1. Ba2Ir3O8 (110) surface in C2/m, 16.7 Å thick film: HSE06 hybrid DFT density of states within about 0.2 eV of the Fermi energy 0.145 states/eV per atom
2. Ga7N3As4 in R3, O-for-N substitution (O_{N}), site fraction 1/6: r2SCAN meta-GGA unit-cell edge length a 9.606 Å, cell length c 9.085 Å, per-atom volume change ΔV/V0 1.543 %